* CaLaZnCu [P3m1]: LDA (remark: doubtful) mean Fermi velocity ⟨vF⟩ 2.437 10⁵ m/s
* Zr3Zn [Pmmm]: WC (remark: doubtful) mean Fermi velocity ⟨vF⟩ 2.839 10⁵ m/s
* Mn2AlGe [I4mm]: HSE mean Fermi velocity ⟨vF⟩ 3.675 10⁵ m/s
* ZrZnSb2 [Amm2], on the lattice of ZrAlSb2: HSE (remark: doubtful) mean Fermi velocity ⟨vF⟩ 5.844 10⁵ m/s